{"compound": "NiTiGe", "space_group": "Pnma", "measured": "density 7.11 g/cm³ (NiTiSi type, 293 K, X-ray density, X-ray diffraction)", "method": "r2SCAN", "mass density [g cm⁻³]": 7.23, "ΔE vs. competing phases [meV atom⁻¹]": 48, "E_coh per atom [eV/atom]": 5.11, "DOS(EF) [per eV per atom]": 0.12}
{"compound": "CdSeO4", "space_group": "Cmcm", "method": "r2SCAN", "mass density [g cm⁻³]": 5.28, "ΔE vs. competing phases [meV atom⁻¹]": 23, "E_coh per atom [eV/atom]": 3.46}
{"compound": "LaDyNi4", "space_group": "F-43m", "method": "r2SCAN", "mass density [g cm⁻³]": 9.55, "ΔE vs. competing phases [meV atom⁻¹]": 26, "DOS(EF) [per eV per atom]": 0.39}
{"compound": "Sc2CBr2", "space_group": "P3m1", "method": "r²SCAN+rVV10", "mass density [g cm⁻³]": 4.38, "ΔE vs. competing phases [meV atom⁻¹]": 75, "E_coh per atom [eV/atom]": 5.27}
{"compound": "RuNdSi2", "space_group": "P21/m", "method": "r2SCAN", "mass density [g cm⁻³]": 6.77, "ΔE vs. competing phases [meV atom⁻¹]": -32, "DOS(EF) [per eV per atom]": 0.40}
{"compound": "NaBaH3", "space_group": "Pnma", "method": "r2SCAN", "mass density [g cm⁻³]": 3.35, "ΔE vs. competing phases [meV atom⁻¹]": 23, "E_coh per atom [eV/atom]": 2.50}
{"compound": "U2PbO7", "space_group": "R-3m", "method": "r2SCAN", "mass density [g cm⁻³]": 9.74, "ΔE vs. competing phases [meV atom⁻¹]": 44, "E_coh per atom [eV/atom]": 6.22}
{"compound": "Li7O2I3", "space_group": "I4/mmm", "method": "r²SCAN+D4", "mass density [g cm⁻³]": 3.83, "ΔE vs. competing phases [meV atom⁻¹]": 61}
{"compound": "Na3SbO3", "space_group": "I-43m", "method": "r2SCAN", "mass density [g cm⁻³]": 3.74, "ΔE vs. competing phases [meV atom⁻¹]": -51, "E_coh per atom [eV/atom]": 3.74}
{"compound": "Mn2CeGe2", "space_group": "I4/mmm", "method": "r2SCAN", "mass density [g cm⁻³]": 6.90, "ΔE vs. competing phases [meV atom⁻¹]": -137, "E_coh per atom [eV/atom]": 4.24, "DOS(EF) [per eV per atom]": 0.43}
{"compound": "Sr2RhTaO6", "space_group": "C2/m", "method": "r2SCAN", "mass density [g cm⁻³]": 7.37, "ΔE vs. competing phases [meV atom⁻¹]": -32, "E_coh per atom [eV/atom]": 6.15}
{"compound": "OsAc2SiAs", "space_group": "P4/nmm", "method": "r2SCAN", "mass density [g cm⁻³]": 9.02, "ΔE vs. competing phases [meV atom⁻¹]": 32, "E_coh per atom [eV/atom]": 5.59, "DOS(EF) [per eV per atom]": 0.41}
{"compound": "Ir3ThSi2", "space_group": "P6/mmm", "method": "r²SCAN+rVV10", "mass density [g cm⁻³]": 14.51, "E_coh per atom [eV/atom]": 7.47, "DOS(EF) [per eV per atom]": 0.31}
{"compound": "PbPt2", "space_group": "Fd-3m", "method": "PBE", "mass density [g cm⁻³]": 16.87, "ΔE vs. competing phases [meV atom⁻¹]": 7, "E_coh per atom [eV/atom]": 4.81, "DOS(EF) [per eV per atom]": 0.48}
{"compound": "beta-GaSe", "measured": "density 5.03 g/cm³ (hexagonal)", "method": "r²SCAN+rVV10", "mass density [g cm⁻³]": 5.02, "ΔE vs. competing phases [meV atom⁻¹]": -90, "E_coh per atom [eV/atom]": 3.54}
{"compound": "Ni3Ca", "space_group": "R-3m", "method": "r2SCAN", "mass density [g cm⁻³]": 6.33, "ΔE vs. competing phases [meV atom⁻¹]": -4, "E_coh per atom [eV/atom]": 4.13, "DOS(EF) [per eV per atom]": 0.69}
{"compound": "NiPrGe", "space_group": "P4/nmm", "method": "r2SCAN", "mass density [g cm⁻³]": 7.43, "ΔE vs. competing phases [meV atom⁻¹]": 43, "DOS(EF) [per eV per atom]": 0.81}
{"compound": "alpha-ZrSi", "space_group": "Pnma", "measured": "density 5.65 g/cm³ (FeB type, x-ray)", "method": "r2SCAN", "mass density [g cm⁻³]": 5.61, "ΔE vs. competing phases [meV atom⁻¹]": -102, "E_coh per atom [eV/atom]": 6.16, "DOS(EF) [per eV per atom]": 0.22}
{"compound": "orthorhombic CoYO3", "method": "r²SCAN+U", "mass density [g cm⁻³]": 6.35}
{"compound": "HgCu", "space_group": "Pm-3m", "method": "r2SCAN", "mass density [g cm⁻³]": 13.58, "ΔE vs. competing phases [meV atom⁻¹]": 187, "E_coh per atom [eV/atom]": 1.99, "DOS(EF) [per eV per atom]": 0.25}
{"compound": "Re2Hf", "space_group": "P63/mmc", "method": "PBE", "mass density [g cm⁻³]": 17.58, "ΔE vs. competing phases [meV atom⁻¹]": -115, "E_coh per atom [eV/atom]": 7.75, "DOS(EF) [per eV per atom]": 0.76}
{"compound": "LiOH", "space_group": "P4/nmm", "measured": "density 1.45 g/cm³ (298 K), cohesive energy 263.68 kcal/mol (single crystal, 0 K)", "method": "r2SCAN", "mass density [g cm⁻³]": 1.51, "ΔE vs. competing phases [meV atom⁻¹]": -74, "E_coh per atom [eV/atom]": 3.89}
{"compound": "CdCs3H5", "space_group": "I4/mcm", "method": "r²SCAN+rVV10", "mass density [g cm⁻³]": 4.01, "ΔE vs. competing phases [meV atom⁻¹]": -7, "E_coh per atom [eV/atom]": 2.00}
{"compound": "CoTh2N3", "space_group": "Immm", "method": "r²SCAN+rVV10", "mass density [g cm⁻³]": 11.19, "ΔE vs. competing phases [meV atom⁻¹]": -24, "E_coh per atom [eV/atom]": 6.85, "DOS(EF) [per eV per atom]": 0.20}